{"formula": "Y2GeS", "sg": "I41/amd", "xc": "a learned potential, Reuss's bound at 300 K, on a structure that the potential relaxed and DFT didn't", "Reuss bulk modulus at 300 K from a machine-learning interatomic potential [GPa]": 78.8}
{"formula": "chalcopyrite MgSiAs2", "sg": "I-42d", "case": "(103) surface", "xc": "r²SCAN", "surface energy per unit area [J/m²]": 0.86}
{"formula": "Bi2SbTe3", "sg": "#164", "xc": "r2SCAN+rVV10, harmonic", "minimum r2SCAN phonon frequency at cell-doubling zone-boundary points (negative if imaginary) [cm^-1]": 10, "r2SCAN maximum zone-center phonon frequency without the nonanalytic correction [cm^-1]": 175, "softest optical mode frequency at the Γ point (r2SCAN, negative for an unstable mode) [cm^-1]": 15, "⟨ωph⟩ (r2SCAN) [cm^-1]": 85, "r2SCAN ZPE [meV/atom]": 15.8, "r2SCAN ratio of the top to the bottom of the first phonon gap (1 if gapless)": 1}
{"formula": "ZrNbN", "sg": "#129", "case": "(001) facet", "xc": "r²SCAN", "surface energy per unit area [J/m²]": 1.77}
{"formula": "CaAg10Al2", "sg": "#69", "xc": "PBEsol", "phonon-limited resistivity along the most conductive direction at 300 K [micro-ohm cm]": 9.13, "resistivity anisotropy ρ_max/ρ_min": 1.12, "resistivity due to phonon scattering at 77 K, calculated with Ziman's formula [micro-ohm cm]": 1.85, "phonon-limited (1/ρ)(dρ/dT) at T = 300 K [% per K]": 0.352, "τ_Drude(300 K) [fs]": 17.3, "DFT-PBEsol intraband plasma frequency [eV]": 5.44}
{"formula": "AuVO4", "sg": "#2", "xc": "r2SCAN+U", "ΔHf [eV/atom]": -1.37}
{"formula": "Zr3IrN", "sg": "Cmcm", "xc": "r2SCAN+rVV10", "net magnetic moment μ [μB/atom]": 0.00}
{"formula": "Hf4BN3", "sg": "#166", "case": "spin-orbit: if heavy", "xc": "Eliashberg theory (on r2SCAN's linear response, with PBEsol's spin-orbit correction)", "Tc (isotropic Migdal–Eliashberg) [K]": 7.1, "anisotropic Eliashberg Tc with the r2SCAN functional (incl. SOC correction, if any) [K]": 8.4, "λ": 0.74, "logarithmic average phonon frequency ω_log in r2SCAN, including any spin-orbit correction [meV]": 22.7, "Sommerfeld constant from r2SCAN with any spin-orbit coupling correction included [mJ/(mol K²)]": 7.85, "intrinsic London penetration depth from r²SCAN, with any correction for spin-orbit coupling [nm]": 50}
{"formula": "Sc2GeI2", "sg": "R-3m", "case": "(0001) surface", "xc": "r2SCAN+D4", "surface energy per unit area [J/m²]": 0.10}
{"formula": "RbPd3O6", "sg": "C2/m", "xc": "an independent-particle absorption spectrum (r2SCAN, shifted to HSE06's gap)", "remark": "by direct transitions alone, 0.09 eV above the indirect gap", "absorption onset (α = 1 μm⁻¹) [eV]": 1.99}
{"formula": "Ag4Ga", "sg": "#87", "xc": "r²SCAN", "intrinsic London penetration depth from r²SCAN, with any correction for spin-orbit coupling [nm]": 30, "clean-limit coherence length (r2SCAN, with any SOC correction) [nm]": 5037, "product λ⟨ω²⟩ of EPC constant and mean square phonon frequency in r2SCAN, with any SOC correction [meV²]": 50, "ω_log [meV]": 8.8}
{"formula": "Zr4Rh7Si6", "sg": "#229", "xc": "anisotropic Eliashberg theory in r2SCAN", "anisotropic Eliashberg Tc with the r2SCAN functional (incl. SOC correction, if any) [K]": 0.2}
{"formula": "Zn3(PO4)2", "sg": "#15", "xc": "r2SCAN+rVV10", "bulk elastic modulus [GPa]": 51}
{"formula": "Fe8Zn", "sg": "#139", "xc": "r²SCAN", "crystallographic density Dx [g/cm^3]": 7.95, "energy above the convex hull of competing phases [meV/atom]": 14, "atomisation energy per atom [eV/atom]": 4.30, "total DOS at the Fermi energy [per eV per atom]": 0.60}
{"formula": "Dy6MoO12", "sg": "#148", "xc": "the Bethe-Salpeter equation (on r2SCAN's bands)", "BSE binding energy of the lowest singlet exciton [eV]": 0.926, "exciton singlet–triplet splitting [meV]": 244.1, "energy of the first non-dark singlet exciton relative to the lowest singlet [meV]": 262}
{"formula": "Sr3Sn5", "sg": "#63", "xc": "r2SCAN with the coupling to phonons", "electronic specific heat coefficient γ calculated with r2SCAN [mJ/(mol K²)]": 12.38}
{"formula": "Al2GeS", "sg": "#122", "case": "temperature: 300, grain: 20", "xc": "r2SCAN+rVV10", "lattice contribution to the thermal conductivity at 300 K, maximized over direction (Boltzmann equation, r2SCAN functional) [W/(m·K)]": 17.98, "κL (avg., isotopically pure, 300 K, r2SCAN-BTE) [W/(m·K)]": 18.39, "fractional four-phonon contribution to the inverse lifetime of heat-carrying phonons at 300 K from Boltzmann transport theory at the r2SCAN level [%]": 7.4, "Λ50 at 300 K (phonon BTE, r2SCAN) [nm]": 165.7, "r2SCAN phonon thermal conductivity in the a direction at 300 K from Boltzmann transport theory [W/(m·K)]": 17.45, "b-axis lattice thermal conductivity at 300 K from the Boltzmann transport equation with r2SCAN [W/(m·K)]": 17.45}
{"formula": "BaMn2Sb2", "sg": "#139", "xc": "r²SCAN", "net magnetic moment μ [μB/atom]": 0.00}
{"formula": "NbMo5", "sg": "Cmmm", "xc": "r2SCAN+rVV10", "bulk elastic modulus [GPa]": 261}
{"formula": "GaAlP2", "sg": "P-4m2", "xc": "HSE06", "assured HSE06 hole DOS effective mass [m_0]": 0.96}
{"formula": "TbPd2Cu3", "sg": "#191", "case": "(11-20) facet", "xc": "r²SCAN", "surface energy per unit area [J/m²]": 1.58}
{"formula": "SrCu2O2", "sg": "I41/amd", "xc": "HSE06", "BTE-calculated a-axis lattice thermal conductivity κL at T = 300 K at the HSE06 level [W/(m·K)]": 2.21, "lattice contribution to the thermal conductivity along b at 300 K (Boltzmann transport, HSE06 hybrid functional) [W/(m·K)]": 2.21, "HSE06 lattice thermal conductivity κ_lat in the c direction at 300 K from the phonon Boltzmann equation [W/(m·K)]": 2.44, "Λ at κ_cum/κL = 0.5 (HSE06 phonon BTE, 300 K) [nm]": 10.1, "average isotopically pure lattice thermal conductivity at 300 K (BTE, HSE06) [W/(m·K)]": 2.30, "fraction of the scattering of heat-carrying phonons arising from four-phonon (4ph) processes in an HSE06 Boltzmann transport calculation at 300 K [%]": 20.7}
{"formula": "Ba3GeO4", "sg": "#31", "xc": "r²SCAN", "net magnetic moment μ [μB/atom]": 0.00}
{"formula": "Ba3MgTa2O9", "sg": "P-3m1", "case": "temperature: 300", "xc": "HSE06", "lattice thermal conductivity along the most conductive direction at 300 K from the Boltzmann transport equation with HSE06 [W/(m·K)]": 5.89, "average isotopically pure lattice thermal conductivity at 300 K (BTE, HSE06) [W/(m·K)]": 5.64, "fraction of the scattering of heat-carrying phonons arising from four-phonon (4ph) processes in an HSE06 Boltzmann transport calculation at 300 K [%]": 6.2, "Λ at κ_cum/κL = 0.5 (HSE06 phonon BTE, 300 K) [nm]": 24.1, "BTE-calculated a-axis lattice thermal conductivity κL at T = 300 K at the HSE06 level [W/(m·K)]": 5.89, "lattice contribution to the thermal conductivity along b at 300 K (Boltzmann transport, HSE06 hybrid functional) [W/(m·K)]": 5.89}
{"formula": "La4MgMo2O12", "sg": "#12", "xc": "r²SCAN", "crystallographic density Dx [g/cm^3]": 5.76, "energy above the convex hull of competing phases [meV/atom]": 96, "atomisation energy per atom [eV/atom]": 6.38}
{"formula": "rock-salt PaC", "xc": "r2SCAN+rVV10", "bulk elastic modulus [GPa]": 182}
{"formula": "Dy3P2Se", "sg": "#164", "xc": "r²SCAN", "r2SCAN product λ⟨ω²⟩ of EPC constant and mean square phonon frequency [meV²]": 89, "ω_log [meV]": 17.5}
{"formula": "Y4CBi2", "sg": "#139", "xc": "r2SCAN+rVV10", "second-largest principal plasma energy ħω_p as a fraction of the largest": 1, "integrated solar absorptance A_sol of an optically flat surface [%]": 57, "light transmittance τv of a layer of thickness 10 nm under daylight illumination [%]": 48, "Q_LSP (−ε′/ε″) at 633 nm": 0.00, "R at 633 nm [%]": 26, "absolute reflectance anisotropy between polarizations at 633 nm [points]": 10}
{"formula": "D022-TiGa3", "sg": "#139", "case": "(110) facet", "xc": "r²SCAN", "workfunction [eV]": 4.23}
{"formula": "BaCa2(AsO4)2", "sg": "#148", "xc": "r²SCAN", "ΔHf [eV/atom]": -2.49}
{"formula": "PbSc2Te4", "sg": "#62", "xc": "HSE06", "computed energy band gap [eV]": 1.20}
{"formula": "alpha-Zn3V2O8", "case": "(010) facet", "xc": "r²SCAN", "surface energy per unit area [J/m²]": 0.75}